Simulation summary

We ran PET-OMat-S (machine-learned potential) on ScGaN2 (P4/mmm) (on the lattice of ScAlN2) and found that its elastic stiffness constant C44 is 144.2 GPa.
We ran HSE03 on lisitsynite (KBSi2O6) (at a pressure of 3 GPa) and found that its calculated smallest direct gap is 7.403 eV.
Measurements on Ga0.75Al0.25N (alloy) find an optical gap of 4.2 eV (film, nanostructure, 10 K, approximate absorption edge, waveguide layer in GaN quantum dot heterostructure, photoluminescence excitation). When ordered Ga0.75Al0.25N (P-43m, #215) (uniaxially strained by +1% along [111], zero transverse strain) is calculated with HSE06@PBE, the calculated energy gap is 3.3 eV.
We ran SevenNet-l3i5 (machine-learned potential) on WFeN2 (P-6m2, #187) (applied [11-20]–[0001] shear of +1.5%) and found that its E_strained − E_unstrained is 0.216 meV/atom and its shear stress is 0.442 GPa.